hybrid DFT (HSE06) predicts that monoclinic GeSi₂O₆ in C2/c has a calculated smallest valence-to-conduction band separation at the same k-point of 6.82 eV and a calculated E_g (with SOC) of 6.63 eV.